Rh5Ge2Si (Pbam) by r2SCAN -> electrons per atom (filled shells, Si 3p) 2.6, band centre from the Fermi level (filled shells, Si 3p) -4.56 eV
Ga7Sn (Fm-3m) by r2SCAN -> electrons per atom (filled shells, Ga 4s) 1.3, band centre from the Fermi level (filled shells, Ga 4s) -5.01 eV, electrons per atom (filled shells, Ga 4p) 1.7, band centre from the Fermi level (filled shells, Ga 4p) -4.34 eV, electrons per atom (filled shells, Sn 5s) 1.4, band centre from the Fermi level (filled shells, Sn 5s) -6.57 eV
Yb₂SnNbO₆ (C2/m) by r2SCAN -> electrons per atom (filled shells, Sn 5p) 0.9, band centre from the Fermi level (filled shells, Sn 5p) -5.49 eV, electrons per atom (filled shells, Nb 4d) 2.5, band centre from the Fermi level (filled shells, Nb 4d) -6.01 eV, electrons per atom (filled shells, O 2p) 4.9, band centre from the Fermi level (filled shells, O 2p) -4.69 eV
CrSi4O10 (P-1) by r²SCAN+U -> electrons per atom (filled shells, Cr 3d) 3.9, band centre from the valence band top (filled shells, Cr 3d) -3.39 eV, electrons per atom (filled shells, Si 3p) 0.9, band centre from the valence band top (filled shells, Si 3p) -5.52 eV, electrons per atom (filled shells, O 2p) 5.1, band centre from the valence band top (filled shells, O 2p) -3.73 eV
MgAuZn3 (P21/m) by r2SCAN -> electrons per atom (filled shells, Au 5d) 9.8, band centre from the Fermi level (filled shells, Au 5d) -5.35 eV, electrons per atom (filled shells, Zn 3d) 10, band centre from the Fermi level (filled shells, Zn 3d) -7.69 eV
PdC₁₀N₂H₁₀Cl₆ (P1̄) by r²SCAN+rVV10 -> electrons per atom (filled shells, C 2p) 2.6, band centre from the valence band top (filled shells, C 2p) -5.74 eV, electrons per atom (filled shells, Cl 3p) 5.4, band centre from the valence band top (filled shells, Cl 3p) -2.48 eV
YAu₂Al₂ (P4/nmm) by r2SCAN -> electrons per atom (filled shells, Y 4d) 2.1, band centre from the Fermi level (filled shells, Y 4d) -2.25 eV, electrons per atom (filled shells, Au 5d) 9.6, band centre from the Fermi level (filled shells, Au 5d) -5.64 eV, electrons per atom (filled shells, Al 3p) 2.5, band centre from the Fermi level (filled shells, Al 3p) -3.38 eV
TlNpO(PO₄) (C2/c) by r²SCAN+U -> electrons per atom (filled shells, Np 5f) 3.7, band centre from the valence band top (filled shells, Np 5f) -1.17 eV, electrons per atom (filled shells, P 3p) 1.0, band centre from the valence band top (filled shells, P 3p) -6.21 eV, electrons per atom (filled shells, O 2p) 4.9, band centre from the valence band top (filled shells, O 2p) -3.74 eV
NaCa2YCl8 (P2/m) by r²SCAN+rVV10 -> electrons per atom (filled shells, Y 4d) 1.6, electrons per atom (filled shells, Cl 3p) 5.7, band centre from the valence band top (filled shells, Cl 3p) -1.25 eV
TlDyTe2 (R-3m) by r²SCAN+rVV10 -> electrons per atom (filled shells, Tl 6s) 1.9, band centre from the valence band top (filled shells, Tl 6s) -5.49 eV, electrons per atom (filled shells, Tl 6p) 1.0, electrons per atom (filled shells, Dy 5d) 1.9, electrons per atom (filled shells, Te 5s) 1.7, band centre from the valence band top (filled shells, Te 5s) -11.33 eV
Sr₂MgGa₄Sn₃ (P4̄m2) by r2SCAN -> electrons per atom (filled shells, Ga 4s) 1.3, band centre from the Fermi level (filled shells, Ga 4s) -6.34 eV, electrons per atom (filled shells, Ga 4p) 2.5, band centre from the Fermi level (filled shells, Ga 4p) -3.21 eV, electrons per atom (filled shells, Sn 5s) 1.3, band centre from the Fermi level (filled shells, Sn 5s) -7.94 eV
FeNiGe (P21/m) by r2SCAN -> electrons per atom (filled shells, Ge 4p) 3.1, band centre from the Fermi level (filled shells, Ge 4p) -4.53 eV